{"formula": "FeYC", "sg": "P4_2/mmc", "xc": "DFT (r2SCAN)", "calculated bandgap [eV]": 0.00}
{"formula": "AlAsF8", "sg": "C2/m", "xc": "hybrid DFT (HSE06)", "calculated bandgap [eV]": 7.83}
{"formula": "GdHBr", "sg": "R-3m", "xc": "hybrid DFT (HSE06)", "calculated bandgap [eV]": 0.00}
{"formula": "NbBiSe4", "sg": "P2/c", "xc": "r2SCAN+rVV10", "remark": "without spin-orbit coupling", "calculated bandgap [eV]": 0.07}
{"formula": "Fe8MnZn3S16", "sg": "P-42_1c", "xc": "DFT (r2SCAN)", "calculated bandgap [eV]": 0.78}
{"formula": "Fe2P3O10Cl", "sg": "C2", "xc": "DFT (r2SCAN)", "calculated bandgap [eV]": 2.15}
{"formula": "Rh2P", "sg": "Fm-3m", "lab value": "band gap 0 eV (C1, a metal, no gap)", "xc": "DFT (PBEsol)", "calculated bandgap [eV]": 0.00}
{"formula": "Ga2Zn2Se5", "sg": "Pm", "case": "no spin", "xc": "r2SCAN+rVV10", "calculated bandgap [eV]": 1.23}
{"formula": "BaRbAs", "sg": "F-43m", "xc": "hybrid DFT (HSE06)", "calculated bandgap [eV]": 1.38}
{"formula": "VSi", "sg": "P2_13", "xc": "DFT (r2SCAN)", "calculated bandgap [eV]": 0.00}
{"formula": "ZrZnO3", "sg": "R-3", "xc": "DFT (r2SCAN)", "calculated bandgap [eV]": 4.50}
{"formula": "TiWN3", "sg": "C2/m", "case": "no spin", "xc": "DFT (r2SCAN)", "calculated bandgap [eV]": 0.24}
{"formula": "GeV2O7", "sg": "P2_1/c", "xc": "r2SCAN+rVV10", "calculated bandgap [eV]": 3.13}
{"formula": "Ga2RuO6", "sg": "Pna21", "xc": "hybrid DFT (HSE06)", "calculated bandgap [eV]": 2.03}
{"formula": "NaAgF2", "sg": "P63/mmc", "xc": "hybrid DFT (HSE06)", "calculated bandgap [eV]": 3.48}
{"formula": "Rb2GeIr3O12", "sg": "R-3m", "xc": "hybrid DFT (HSE06)", "calculated bandgap [eV]": 0.00}
{"formula": "FeCsO2", "sg": "Cmce", "xc": "hybrid DFT (HSE06)", "calculated bandgap [eV]": 4.42}
{"formula": "La2In3N5", "sg": "Cm", "xc": "DFT (r2SCAN)", "calculated bandgap [eV]": 0.78}
{"formula": "PaCsTe3", "sg": "Pm-3m", "xc": "HSEsol", "calculated bandgap [eV]": 0.72}
{"formula": "SnCa2S4", "sg": "P2_1/m", "lab value": "SnCa2S4 (orthorhombic): band gap 2.32 eV", "xc": "DD-r2SCANH with spin-orbit coupling", "calculated bandgap [eV]": 2.50}
{"formula": "TaHf7Mg3Na3N14", "sg": "R3", "xc": "DFT (PBEsol)", "calculated bandgap [eV]": 1.03}
{"formula": "Mg2BN2F", "sg": "R-3m", "xc": "DD-r2SCANH", "calculated bandgap [eV]": 6.16}
{"formula": "SiF4", "sg": "I-43m", "xc": "hybrid DFT (HSE06)", "calculated bandgap [eV]": 10.31}
{"formula": "Zr3B2P8O24F10", "sg": "P-1", "xc": "hybrid DFT (HSE06)", "calculated bandgap [eV]": 6.76}